DFT results

| Crystal | Symmetry | Theory | Lowest q = 0 optical phonon frequency ν$_{opt}$ (minus sign if imaginary) [1/cm] | Directionally averaged lattice thermal conductivity κ$_L$ at 300 K [W/mK] | κ$_L$ (⊥ c, 300 K) [W/mK] | Lattice thermal conductivity in the c direction at 300 K [W/mK] | Isotropic average of the lattice thermal conductivity tensor at 300 K in the absence of isotopic disorder [W/mK] |
|---|---|---|---|---|---|---|---|
| CsKSeS | P3m1 | PET-MAD-S 1.6 (machine-learned potential) | 69.80 | 0.906 | 0.961 | 0.796 | 0.910 |